First-principles data

formula, system, theory, remark, zero-phonon line for hole capture in charge state 0 [eV], structural relaxation energy after a defect of charge 0 captures a hole [eV], mean phonon energy ħω for hole capture at q = 0 [meV], lower limit on the Huang–Rhys factor for hole capture by a center of charge 0, classical barrier height Eb for nonradiative h⁺ capture at q = 0 [eV], photoluminescence peak energy for radiative recombination of a valence-band hole with the defect in charge state 0 [eV]
cubic boron nitride, interstitial Cr atom (Cr_i), HSE06, a lower state may be missing; this method missed its lab check on levels, 3.00, 0.66, 130, 5.1, 2.05, 2.33